DFT results

crystal & space group & method & principal EFG component V$_{zz}$ at the Ga site [×10²¹ V/m²] \\
\hline
Sc$_{12}$Fe$_{6}$Ga & Im$\bar{3}$ & r2SCAN & 0.00 \\